Simulation summary

MgO [Fm-3m], Li-on-Mg substitution (Li_Mg), charge +1, spin 1, about Cs symmetry, nucleus: O with 6 Mg at 2.06 to 2.13 Å, 2.95 Å from the atom with the most spin, mean of 2 alike
functional: r2SCAN on HSE06 geometries
remark: HSE06, which gave the structure, may spread the hole too far; in a test radical the isotropic part was over 25% off the all-electron value
isotropic ¹⁷O hyperfine coupling a: -1.72 MHz
axial ¹⁷O hyperfine coupling b (A∥ = a + 2b): -2.97 MHz